{"formula": "Pt9Sn2Bi", "sg": "#123", "case": "119Sn Mössbauer spectrum", "xc": "r2SCAN meta-GGA", "Sn IS vs. CaSnO3 or SnO2 [mm/s]": 1.36, "ΔEQ(Sn) [mm/s]": 0.14, "electric field gradient (EFG) Vzz at tin nuclei [×10²¹ V/m²]": -1.64, "asymmetry parameter η of the Sn EFG tensor": 0.00}
{"formula": "BaMgVF6", "sg": "#163", "xc": "r2SCAN+U", "mean Bader atomic volume of barium [Å^3]": 26.1, "mean Bader atomic volume of magnesium [Å^3]": 4.5, "mean Bader atomic volume of vanadium [Å^3]": 10.6, "mean Bader atomic volume of fluorine [Å^3]": 16.3}